Simulation summary

formula & space group & case & theory & remark & strain normal to the (0001) plane [%] \\
\hline
hexagonal CrNiAs & P$\bar{6}$2m & under biaxial strain of -2.4% in the (0001) plane & DFT (PBE) & - & 2.348 \\
L11 PtCu & R-3m & -0.5% biaxial strain in the (0001) plane & DFT (r2SCAN) & - & 0.435 \\
rhombohedral SnSb$_2$Se$_2$Te$_2$ & R$\bar{3}$m & under biaxial strain of -1.6% in the (0001) plane & DFT (r2SCAN) & - & 2.124 \\
trigonal Ge$_2$As$_2$Te$_5$ & P$\bar{3}$m1 & under biaxial strain of -1% in the (0001) plane & rev-vdW-DF2 & - & 1.206 \\
Au4Zn & R-3m & +2.4% biaxial strain in the (0001) plane & DFT (PBE) & - & -3.358 \\
rhombohedral Na$_3$SbSeS$_3$ & R3m & under biaxial strain of -1.5% in the (0001) plane & DFT (r2SCAN) & doubtful & 1.271 \\
trigonal H$_2$CoO$_2$ & P$\bar{3}$m1 & under biaxial strain of -1% in the (0001) plane & r2SCAN+rVV10 & - & 0.883 \\
rhombohedral NbSSe & R3m & under biaxial strain of -0.8% in the (0001) plane & PBE+D3(BJ) & - & 0.185 \\